Computed values

1. initially bare TiN(100), with N replaced by O at 5.6 per nm², recoil ejection of Ti from the surface, kick along the outward normal to the Ti atom, which has 3 Ti-N and 2 Ti-O bonds to the surface and lies 0.27 Å below the highest atom, 0.71 nm² cell at 0 K, one trajectory after a recoil of 7.839 eV: r²SCAN molecular dynamics restoring force F acting on the recoiling Ti atom at 9.51 fs 2.15 eV/Å, restoring force F acting on the recoiling Ti atom at 20.18 fs 3.12 eV/Å, restoring force F acting on the recoiling Ti atom at 32.49 fs 3.00 eV/Å, restoring force F acting on the recoiling Ti atom at 44.83 fs 2.50 eV/Å, restoring force F acting on the recoiling Ti atom at 61.64 fs 1.44 eV/Å, restoring force F acting on the recoiling Ti atom at 84.1 fs 0.77 eV/Å